BiSbTe2S [R3m]
functional: optB86b-vdW
calculated minimum direct band gap: 0.17 eV

BeTiH [P4/nmm]
functional: r2SCAN meta-GGA
net magnetic moment μ: 0.00 μ_B/atom

RhMgH [P4/mmm]
functional: r²SCAN+rVV10
flat-surface absorptance averaged over the solar spectrum: 40 %
Q_LSP (−ε′/ε″) at 1064 nm: 0.30
spectral reflectance at 1064 nm: 65 %
T_vis (daylight, 10 nm thick film): 32 %
reflectivity difference ΔR between polarisations at λ = 1064 nm: 2 points

Ti5Ge3 [P6_3/mcm]
functional: isotropic Eliashberg theory in r²SCAN
isotropic Eliashberg T_c (r2SCAN): 0.0 K

Mn2SrSb2 [P-3m1]
functional: HSE06 hybrid DFT
calculated bandgap energy: 0.91 eV

Th2KSe6 [Immm]
functional: r²SCAN+rVV10
E_form: -1.69 eV/atom

CaO2 [I4/mmm]
functional: HSE06 hybrid DFT
E_form: -1.89 eV/atom
measured: formation enthalpy -2.277 eV/atom

PbICl [Cmcm]
functional: rev-vdW-DF2
E_form: -0.91 eV/atom